Zn₄S₃Se (Pmm2), arsenic-on-selenium substitution, 1 in 4 by mBJ → total spin magnetic moment of the cell 1 Bohr magnetons, highest spin moment of any atom 0.320 Bohr magnetons